{"formula": "Pb2SrS3", "sg": "P-3m1", "xc": "PBEsol", "remark": "doubtful", "static k value": 42.3}
{"formula": "RbCsCaH4", "sg": "I4mm", "xc": "r2SCAN+D3(BJ)", "static k value": 8.1}
{"formula": "Cu3TaS2Te2", "sg": "Cmm2", "case": "-1.5% uniaxial strain along [010]", "xc": "PBEsol", "static k value": 8.7}
{"formula": "CaHe2TiF6", "sg": "Fm-3m", "case": "on the lattice of CaHe2ZrF6", "xc": "r2SCAN", "static k value": 8.1}
{"formula": "Rb3BAs2", "sg": "C2/c", "case": "+1.8% shear strain between [001] and [010]", "xc": "PBEsol", "static k value": 9.3}
{"formula": "AgAlSe2", "sg": "P3m1", "xc": "r2SCAN+D3(BJ)", "static k value": 19.0}
{"formula": "ordered YSc0.5In0.5N2", "sg": "Cmmm", "xc": "PBEsol", "remark": "doubtful", "static k value": 95.0}
{"formula": "rhombohedral LaAlO3", "sg": "R-3c", "lab value": "static permittivity = 24 (single crystal, 300 K, at 10 GHz)", "xc": "r2SCAN+D3(BJ)-ATM", "static k value": 26.2}
{"formula": "Y2In2GaN5", "sg": "R-3m", "case": "on the lattice of Sc2In2GaN5", "xc": "r2SCAN", "static k value": 26.3}
{"formula": "GaAl3P2Sb2", "sg": "P-4m2", "case": "-1% uniaxial strain along [001]", "xc": "r2SCAN", "remark": "doubtful", "static k value": 11.6}
{"formula": "RbIn2TlSe4", "sg": "P-6m2", "xc": "r2SCAN", "static k value": 18.7}
{"formula": "InGa3P4", "sg": "R3m", "xc": "r2SCAN", "static k value": 11.9}